Calculated properties

## magnesia, Ga(Mg)-H(i), charge +1, spin 1/2, about C4v symmetry, nucleus: Mg with 6 O at 1.93 to 2.12 Å, 2.97 Å from the atom with the most spin
r2SCAN on HSE06 geometries results
remark: this charge is never the stable one
C_Q(²⁵Mg): -6.96 MHz
net unpaired spin inside the atomic Voronoi polyhedron: 0.012 electrons